Computed values

wurtzite GaN [P63mc, hexagonal], In–vacancy complex (In_Ga–V_Ga), charge -2, spin 1/2, about Cs symmetry, nucleus: Ga with 4 N at 1.94 to 1.95 Å, 4.4 Å from the atom with the most spin, mean of 2 alike; PBEsol on HSE06 geometries; quadrupole coupling eQVzz/h of ⁶⁹Ga 2.76 MHz; net spin on the atom (in its Voronoi cell) 0.001 electrons
the aqueous cleavage of the Si-N bond of Si(OH)F2-NHSiH3 (a cluster model of silicon nitride) by two HF, 3 further explicit waters, etchant at 1 mol/L, its parts already together, associative path; LC-ωPBE-D3(BJ)/SMD//B3LYP-D4 (remark: this method missed its lab check; ωB97M-V's Si-N barriers are far below those from measured etch rates); Gibbs energy barrier at 25 °C (largest rise from the reactants or any minimum reached first) 40.5 kJ/mol; log10 of the Eyring rate per bond in s⁻¹ (25 °C, 1 mol/L of preassociated etchant) 5.7
V_O with added S near the a-Al2O3/a-InGaZnO4 interface, distance from interface 1 into the amorphous InGaZnO4: 0.2 Å; r2SCAN (remark: one site in one model; a lower structure may be missing; the passivant doesn't stay bonded at the defect; includes a wider rearrangement of the stack; an unsure charge correction; its depth differs with its charge; not checked against measurements); passivation reaction energy (negative if exothermic) exchanging atoms with orthorhombic S8 (Fermi level at mid-gap of amorphous InGaZnO4) -1.16 eV; passivation reaction energy (negative if exothermic) from H2S, releasing H2 (Fermi level at mid-gap of amorphous InGaZnO4) -0.88 eV
HfN [Fm-3m, cubic]; PBEsol + non-self-consistent spin-orbit coupling on rescaled r2SCAN geometries; bulk density of states at the Fermi level 0.295 states/(eV atom)
adsorbed HI on Mo(110) with preadsorbed F at 10.7 atoms/nm², simulation cell of 1.12 nm² in the surface plane; r2SCAN+rVV10//rev-vdW-DF2 (remark: the same calculation in rev-vdW-DF2 missed its lab check on clean surfaces; an adsorbed state may be short-lived; the layer has a lower arrangement that the search missed); adsorption energy (negative if bound) -0.66 eV; change in adsorption energy from the clean surface (positive if weaker) 0.34 eV
hydrogen loss from adsorbed CH3CH(CH3)NH2 (CH3CH(CH3)NH2* → CH3CH(CH3)NH* + H*) on the Ni/Si-terminated NiSi(010) slab with bulk axes b < a < c; RPBE//rev-vdW-DF2; activation barrier from the adsorbed reactant 0.71 eV; energy of the transition state relative to the gas-phase reactant 0.04 eV
Si3≡Si• dangling bond near the HfO2/Si(001) interface, 0.7 Å into the Si from interface 2, the lower (001) face of Si against HfO2, total charge -1, reaction: Si-H + H in a bond of the channel → bare Si + H2; HISS (remark: one path at one site in one model; the atom ends bonded to another, not bare; only one step of a longer route, starting from an intermediate; the products have a lower arrangement; the same calculation in HSE06 missed its lab check); energy of the final state relative to the neutral dangling bond alone, H2 in the gas and an electron at the conduction edge of Si -0.79 eV
amorphous Ga-Zn oxide (Ga:Zn = 5:1), O atom (bonded to 3 Ga; 3.12 Å from the defect) at interstitial H (charge -1; as a hydroxyl; nearest metals Ga at 2.4 Å, Ga at 2.5 Å, Zn at 2.8 Å, Ga at 2.9 Å and Ga at 3.0 Å); LAK on r2SCAN geometries (remark: such values missed their lab check; a learned potential made the glass; metals trap two of the electrons; includes a lasting rearrangement of the glass); quadrupole coupling C_Q of ¹⁷O 5.76 MHz
the reaction Rh(acac)(cod)* → Rh(cyclo[CCH2CH2CHCHCH2CH2CH])(acac)* + H* on Rh(211) precovered with 11.2 B per nm², 1.78 nm² cell, acac: acetylacetonate, cod: 1,5-cyclooctadiene; harmonic transition-state theory on optB88-vdW//rev-vdW-DF2 (remark: the same calculation in rev-vdW-DF2 missed its lab check on clean surfaces' barriers; the surface itself rearranges; may be too fast, as any rise to the separated fragments isn't counted); log10 of the forward rate constant in s⁻¹ (200 °C) 6.5; log10 of the forward rate constant in s⁻¹ (300 °C) 7.6; log10 of the forward rate constant in s⁻¹ (400 °C) 8.4
a-In-Ga-O (cation ratio In:Ga = 1:5), O atom (bonded to 3 Ga; to 1 In and 3 Ga without the defect; 2.95 Å from the defect) at an O vacancy with one H 4.1 Å away (charge +1; as H on metal; the missing O was bonded to 3 Ga; the metals nearest to the vacant site are Ga at 2.2 Å, Ga at 2.6 Å, Ga at 2.9 Å, Ga at 3.1 Å and Ga at 3.1 Å); HSE06 on r2SCAN geometries (remark: such values missed their lab check; a learned potential made the glass); quadrupole coupling C_Q of ¹⁷O 4.48 MHz
RhCl2/RhAl(110) adsorption system (Al/Rh-terminated, 6.9 Al(CH3)/nm² preadsorbed), simulation cell of 1.01 nm² in the surface plane; r2SCAN+rVV10//rev-vdW-DF2 (remark: the same calculation in rev-vdW-DF2 missed its lab check on clean surfaces; an adsorbed state may be short-lived; only a state on top of the layer, and a chemisorbed one may have been missed); formation energy (against Rh(s), HCl(g) and H2(g)) 2.10 eV
Al(dmap)Cl2* → AlCl2* + dmap* step on the aluminum-terminated Ni2Al3(10-11) surface, dmap: 1-dimethylamino-2-propoxide; optB88-vdW//rev-vdW-DF2 (remark: the same calculation in rev-vdW-DF2 missed its lab check; DFT didn't follow the whole path); activation barrier from the adsorbed reactant 1.16 eV; energy of the transition state relative to the gas-phase reactant -1.04 eV